NbOI2-type monolayer TaOClBr oriented with Cl above and Br below, paraelectric phase, on the ferroelectric lattice by r2SCAN+rVV10 (remark: not checked against measurements; it has no polar well) → E_tot − E_tot(polar) 0.0 meV per 8-atom cell
2D NbOClBr of NbOI2 type with alternating Cl–Br bridge order and metal pairing across Cl, lowest form kept from a search in a 1×1 cell, on the polar form's lattice, space group P2/m by r2SCAN+rVV10 (remark: not checked against measurements; only roughly relaxed, and may have returned to the polar or another known form) → E_tot − E_tot(polar) 8 meV per 8-atom cell, unsigned electrostatic potential step across it 0.00 V, thickness d (outermost atomic plane to outermost atomic plane) 3.91 Å
NbOI2-type monolayer NbOI2, at +4% strain along the metal-oxygen chain axis with the other axis held, in a form with the cell's two metals shifted opposite ways, on the polar form's lattice by r2SCAN+rVV10 (remark: not checked against measurements) → E_tot − E_tot(polar) 19.09 meV per 8-atom cell
NbOI2-structured monolayer TiOBr2, paraelectric reference structure, own optimized lattice constants by LDA (remark: not checked against measurements) → E_tot − E_tot(polar) 34.45 meV per 8-atom cell